First-principles data

[hybrid DFT (HSE06)] Rb2TiCl4Br2 in I4/mmm: average volume per atom = 31.0 Å³ per atom